* zinc-blende GaP (F-43m), O on P's site next to interstitial H, charge +1, spin 1/2, about Cs symmetry, nucleus: Ga with 4 P at 2.36 Å, 3.74 Å from the atom with the most spin: DD-PBE0 on HSE06 geometries (remark: this charge is never the stable one; the isotropic part lacks core polarization) ⁶⁹Ga isotropic hyperfine coupling 78.1 MHz, Ga-69 dipolar hyperfine constant A_dip (A∥ = A_iso + 2A_dip) 4.79 MHz
* wurtzite GaN (P63mc), Pd on Ga's site, charge +1, spin 1, about C3v symmetry, nucleus: Ga with 4 N at 1.94 to 1.99 Å, 5.14 Å from the atom with the most spin: HSE06 hybrid DFT (remark: the isotropic part lacks core polarization) ⁶⁹Ga isotropic hyperfine coupling -2.69 MHz, Ga-69 dipolar hyperfine constant A_dip (A∥ = A_iso + 2A_dip) 0.08 MHz
* zinc-blende GaAs, pair made of silicon substituting for arsenic and an arsenic vacancy, charge -1, spin 1/2, about C1 symmetry, nucleus: Ga with 3 As at 2.51 to 2.65 Å and 1 Ga at 2.90 Å, 3.57 Å from the atom with the most spin: PBEsol on HSE06 geometries (remark: this charge is never the stable one; the isotropic part lacks core polarization) ⁶⁹Ga isotropic hyperfine coupling 229 MHz, Ga-69 dipolar hyperfine constant A_dip (A∥ = A_iso + 2A_dip) 6.20 MHz
* beta-Ga2O3, pair made of indium substituting for gallium and sulfur substituting for oxygen, charge +1, spin 1/2, on the O site with 3 Ga at a mean 1.91 Å and the Ga site with 6 O at a mean 2.00 Å, about C1 symmetry, nucleus: Ga with 4 O at 1.81 to 1.89 Å, 2.88 Å from the atom with the most spin: DD-PBE0 on HSE06 geometries (remark: this charge is never the stable one; the isotropic part lacks core polarization) ⁶⁹Ga isotropic hyperfine coupling -41.2 MHz, Ga-69 dipolar hyperfine constant A_dip (A∥ = A_iso + 2A_dip) -1.19 MHz
* α-Al2O3, pair made of gallium substituting for aluminum and magnesium substituting for aluminum, charge +2, spin 3/2, about C1 symmetry, nucleus: Ga with 6 O at 1.87 to 2.08 Å, part of the defect, 4.92 Å from the atom with the most spin: HSE06 hybrid DFT (remark: the isotropic part lacks core polarization) ⁶⁹Ga isotropic hyperfine coupling -3.31 MHz, Ga-69 dipolar hyperfine constant A_dip (A∥ = A_iso + 2A_dip) 0.32 MHz
* monoclinic ZrO2 (P21/c), Al on Zr's site next to Ga on Zr's site, charge -1, spin 1/2, about C1 symmetry, nucleus: Ga with 4 O at 1.91 to 1.93 Å, part of the defect, 2.69 Å from the atom with the most spin: PBEsol on HSE06 geometries (remark: this charge is never the stable one; the isotropic part lacks core polarization) ⁶⁹Ga isotropic hyperfine coupling -26.7 MHz, Ga-69 dipolar hyperfine constant A_dip (A∥ = A_iso + 2A_dip) -0.40 MHz